formula & space group & system & theory & remark & result \\
\hline
Mg$_{2}$Rh$_{3}$Te & #164 & (0001) surface plane, terminated by half a layer of Te, with Rh beneath & DFT-r2SCAN & - & work function 4.48 eV \\
Li$_{3}$HoSb$_{2}$ & #164 & antimony vacancy (V$_\text{Sb}$) & DFT-HSE06 & further charges may be stable; 4f levels left out & transition level above valence band (+1/0) 0.14 eV; transition level below conduction band (+1/0) 0.00 eV \\